MgPd₆Ga₈(0001) (space group No. 148), 10.3 Å film / rev-vdW-DF2 (remark: doubtful: it includes the strain energy of another functional's geometry) / E_surf: 1.2 J m⁻²
ScPtPdZn(100) (space group No. 119), 4.1 Å film / PET-OMAD-S (machine-learned potential) / E_surf: 1.5 J m⁻²